Computed values

Calculations on Nb3W5 (space group Im-3m) with DFT-r2SCAN yield a volume of 17 Å³/atom.
Calculations on Ir21B6Sn2 (space group Fm-3m) (at 5 GPa) with DFT-r2SCAN yield a volume of 13 Å³/atom.
With DFT-r2SCAN, we obtain for Pt4Co2Ru2Fe (space group Cm) a volume of 14 Å³/atom.
Calculations on BaNiS2O8 (space group R-3) with DFT-PBEsol yield a volume of 12 Å³/atom.